Simulation summary

HSE06 gives RhAlO3 (P6_3/mmc) an aa component of the lattice thermal conductivity tensor at 300 K (phonon Boltzmann equation, DFT-HSE06) of 111.62 W m-1 K-1, a lattice thermal conductivity along the b axis at 300 K from the Boltzmann transport equation with HSE06 of 111.62 W m-1 K-1, a c-axis lattice thermal conductivity at 300 K from the Boltzmann transport equation with HSE06 of 50.88 W m-1 K-1, a cutoff MFP giving half of the total lattice thermal conductivity at 300 K by the BTE with the HSE06 hybrid functional of 131.2 nm, an orientation-averaged phonon thermal conductivity at 300 K excluding phonon-isotope scattering (BTE with the HSE06 hybrid functional) of 91.47 W m-1 K-1 and a 4ph share of the total scattering rate of heat-carrying phonons at 300 K (HSE06 phonon BTE) of 2.4 %.
HSE06 gives FeMnY2O6 (P2_1/c) (remark: without scattering by spins, k-mesh untested) an aa component of the lattice thermal conductivity tensor at 300 K (phonon Boltzmann equation, DFT-HSE06) of 3.74 W m-1 K-1, a lattice thermal conductivity along the b axis at 300 K from the Boltzmann transport equation with HSE06 of 3.20 W m-1 K-1, a c-axis lattice thermal conductivity at 300 K from the Boltzmann transport equation with HSE06 of 4.42 W m-1 K-1, an orientation-averaged phonon thermal conductivity at 300 K excluding phonon-isotope scattering (BTE with the HSE06 hybrid functional) of 3.75 W m-1 K-1 and a lattice thermal conductivity (LTC) along the highest-LTC direction, HSE06-BTE, 300 K of 4.45 W m-1 K-1.
HSE06 predicts that beta′-MoO3 has an aa component of the lattice thermal conductivity tensor at 300 K (phonon Boltzmann equation, DFT-HSE06) of 7.63 W m-1 K-1, a lattice thermal conductivity along the b axis at 300 K from the Boltzmann transport equation with HSE06 of 3.16 W m-1 K-1, a c-axis lattice thermal conductivity at 300 K from the Boltzmann transport equation with HSE06 of 3.76 W m-1 K-1, a cutoff MFP giving half of the total lattice thermal conductivity at 300 K by the BTE with the HSE06 hybrid functional of 4.4 nm, an orientation-averaged phonon thermal conductivity at 300 K excluding phonon-isotope scattering (BTE with the HSE06 hybrid functional) of 4.91 W m-1 K-1 and a 4ph share of the total scattering rate of heat-carrying phonons at 300 K (HSE06 phonon BTE) of 14.2 %.
HSE06 predicts that Ca2Al2O5 (Ima2) has an aa component of the lattice thermal conductivity tensor at 300 K (phonon Boltzmann equation, DFT-HSE06) of 4.26 W m-1 K-1, a lattice thermal conductivity along the b axis at 300 K from the Boltzmann transport equation with HSE06 of 4.89 W m-1 K-1, a c-axis lattice thermal conductivity at 300 K from the Boltzmann transport equation with HSE06 of 5.62 W m-1 K-1, a cutoff MFP giving half of the total lattice thermal conductivity at 300 K by the BTE with the HSE06 hybrid functional of 27.4 nm, an orientation-averaged phonon thermal conductivity at 300 K excluding phonon-isotope scattering (BTE with the HSE06 hybrid functional) of 4.93 W m-1 K-1 and a 4ph share of the total scattering rate of heat-carrying phonons at 300 K (HSE06 phonon BTE) of 14.6 %.
HSE06 predicts that CdGeO3 ilmenite (R-3) has an aa component of the lattice thermal conductivity tensor at 300 K (phonon Boltzmann equation, DFT-HSE06) of 9.12 W m-1 K-1, a lattice thermal conductivity along the b axis at 300 K from the Boltzmann transport equation with HSE06 of 9.12 W m-1 K-1, a c-axis lattice thermal conductivity at 300 K from the Boltzmann transport equation with HSE06 of 6.56 W m-1 K-1, a cutoff MFP giving half of the total lattice thermal conductivity at 300 K by the BTE with the HSE06 hybrid functional of 48.5 nm, an orientation-averaged phonon thermal conductivity at 300 K excluding phonon-isotope scattering (BTE with the HSE06 hybrid functional) of 8.39 W m-1 K-1 and a 4ph share of the total scattering rate of heat-carrying phonons at 300 K (HSE06 phonon BTE) of 6.9 %.
HSE06 gives ZrMgN2 (I4_1/amd) an aa component of the lattice thermal conductivity tensor at 300 K (phonon Boltzmann equation, DFT-HSE06) of 13.56 W m-1 K-1, a lattice thermal conductivity along the b axis at 300 K from the Boltzmann transport equation with HSE06 of 13.56 W m-1 K-1, a c-axis lattice thermal conductivity at 300 K from the Boltzmann transport equation with HSE06 of 11.03 W m-1 K-1, a cutoff MFP giving half of the total lattice thermal conductivity at 300 K by the BTE with the HSE06 hybrid functional of 107.1 nm, an orientation-averaged phonon thermal conductivity at 300 K excluding phonon-isotope scattering (BTE with the HSE06 hybrid functional) of 12.99 W m-1 K-1 and a 4ph share of the total scattering rate of heat-carrying phonons at 300 K (HSE06 phonon BTE) of 10.0 %.
Experimentally, CdSnP2 (I-42d) has a thermal conductivity of 14 W/(m K) (chalcopyrite, 300 K). HSE06 gives chalcopyrite CdSnP2 (I-42d) an aa component of the lattice thermal conductivity tensor at 300 K (phonon Boltzmann equation, DFT-HSE06) of 19.39 W m-1 K-1, a lattice thermal conductivity along the b axis at 300 K from the Boltzmann transport equation with HSE06 of 19.39 W m-1 K-1, a c-axis lattice thermal conductivity at 300 K from the Boltzmann transport equation with HSE06 of 20.40 W m-1 K-1, a cutoff MFP giving half of the total lattice thermal conductivity at 300 K by the BTE with the HSE06 hybrid functional of 394.3 nm, an orientation-averaged phonon thermal conductivity at 300 K excluding phonon-isotope scattering (BTE with the HSE06 hybrid functional) of 20.64 W m-1 K-1 and a 4ph share of the total scattering rate of heat-carrying phonons at 300 K (HSE06 phonon BTE) of 14.2 %.
HSE06 predicts that rhombohedral ZnPrPO has an aa component of the lattice thermal conductivity tensor at 300 K (phonon Boltzmann equation, DFT-HSE06) of 10.94 W m-1 K-1, a lattice thermal conductivity along the b axis at 300 K from the Boltzmann transport equation with HSE06 of 10.94 W m-1 K-1, a c-axis lattice thermal conductivity at 300 K from the Boltzmann transport equation with HSE06 of 6.24 W m-1 K-1, a cutoff MFP giving half of the total lattice thermal conductivity at 300 K by the BTE with the HSE06 hybrid functional of 80.0 nm, an orientation-averaged phonon thermal conductivity at 300 K excluding phonon-isotope scattering (BTE with the HSE06 hybrid functional) of 9.57 W m-1 K-1 and a 4ph share of the total scattering rate of heat-carrying phonons at 300 K (HSE06 phonon BTE) of 5.9 %.
HSE06 gives Mg2B2O5 (P-1) an aa component of the lattice thermal conductivity tensor at 300 K (phonon Boltzmann equation, DFT-HSE06) of 10.04 W m-1 K-1, a lattice thermal conductivity along the b axis at 300 K from the Boltzmann transport equation with HSE06 of 9.12 W m-1 K-1, a c-axis lattice thermal conductivity at 300 K from the Boltzmann transport equation with HSE06 of 8.99 W m-1 K-1, a cutoff MFP giving half of the total lattice thermal conductivity at 300 K by the BTE with the HSE06 hybrid functional of 28.2 nm, an orientation-averaged phonon thermal conductivity at 300 K excluding phonon-isotope scattering (BTE with the HSE06 hybrid functional) of 9.63 W m-1 K-1 and a 4ph share of the total scattering rate of heat-carrying phonons at 300 K (HSE06 phonon BTE) of 9.0 %.
HSE06 gives Mg6SeS5 (C2/m) an aa component of the lattice thermal conductivity tensor at 300 K (phonon Boltzmann equation, DFT-HSE06) of 6.02 W m-1 K-1, a lattice thermal conductivity along the b axis at 300 K from the Boltzmann transport equation with HSE06 of 5.67 W m-1 K-1, a c-axis lattice thermal conductivity at 300 K from the Boltzmann transport equation with HSE06 of 6.07 W m-1 K-1, a cutoff MFP giving half of the total lattice thermal conductivity at 300 K by the BTE with the HSE06 hybrid functional of 38.1 nm, an orientation-averaged phonon thermal conductivity at 300 K excluding phonon-isotope scattering (BTE with the HSE06 hybrid functional) of 5.92 W m-1 K-1 and a 4ph share of the total scattering rate of heat-carrying phonons at 300 K (HSE06 phonon BTE) of 10.0 %.
HSE06 gives orthorhombic Bi2SiO5 (Cmc2_1) an aa component of the lattice thermal conductivity tensor at 300 K (phonon Boltzmann equation, DFT-HSE06) of 1.03 W m-1 K-1, a lattice thermal conductivity along the b axis at 300 K from the Boltzmann transport equation with HSE06 of 1.53 W m-1 K-1, a c-axis lattice thermal conductivity at 300 K from the Boltzmann transport equation with HSE06 of 3.08 W m-1 K-1, a cutoff MFP giving half of the total lattice thermal conductivity at 300 K by the BTE with the HSE06 hybrid functional of 4.3 nm, an orientation-averaged phonon thermal conductivity at 300 K excluding phonon-isotope scattering (BTE with the HSE06 hybrid functional) of 1.89 W m-1 K-1 and a 4ph share of the total scattering rate of heat-carrying phonons at 300 K (HSE06 phonon BTE) of 22.4 %.
HSE06 predicts that GaV3O8 (Cm) (remark: without scattering by spins) has an aa component of the lattice thermal conductivity tensor at 300 K (phonon Boltzmann equation, DFT-HSE06) of 3.93 W m-1 K-1, a lattice thermal conductivity along the b axis at 300 K from the Boltzmann transport equation with HSE06 of 7.07 W m-1 K-1, a c-axis lattice thermal conductivity at 300 K from the Boltzmann transport equation with HSE06 of 3.83 W m-1 K-1, an orientation-averaged phonon thermal conductivity at 300 K excluding phonon-isotope scattering (BTE with the HSE06 hybrid functional) of 4.97 W m-1 K-1 and a lattice thermal conductivity (LTC) along the highest-LTC direction, HSE06-BTE, 300 K of 7.07 W m-1 K-1.